Simulation summary

We ran HSE06 hybrid DFT on Hf_In-V_In in monoclinic indium gallium zinc oxide (InGaZnO₄) [P2/m, no. 10] (Ga and Zn ordered in rows, charge -1, spin 1/2, on the In site with 6 O at a mean 2.19 Å and the In site with 6 O at a mean 2.19 Å, about C1 symmetry, nucleus: In with 6 O at 2.13 to 2.21 Å, 5.06 Å from the atom with the most spin) (remark: the isotropic part lacks core polarization) and found that its indium-115 isotropic HFC constant is -6.04 MHz and its axial hyperfine parameter b for indium-115 (with A∥ = a + 2b) is 0.27 MHz.

We ran PBEsol on HSE06 geometries on Cr_In in bixbyite In₂O₃ (charge +1, spin 1, on the In site with 6 O at a mean 2.19 Å, about C2 symmetry, nucleus: In with 6 O at 2.12 to 2.32 Å, 3.37 Å from the atom with the most spin, mean of 2 alike) (remark: the isotropic part lacks core polarization) and found that its indium-115 isotropic HFC constant is 41.6 MHz and its axial hyperfine parameter b for indium-115 (with A∥ = a + 2b) is 1.17 MHz.